First-principles data

Formula  Functional  Nearest-neighbour F_ads–W_surf distance [angstrom]  Intra-adsorbate C–Si bond length [angstrom]  r_max(Si–F), adsorbate-internal bonds [angstrom]
SiF2(CH3)2 on the (110) surface of tungsten  rev-vdW-DF2  2.45  1.84  1.65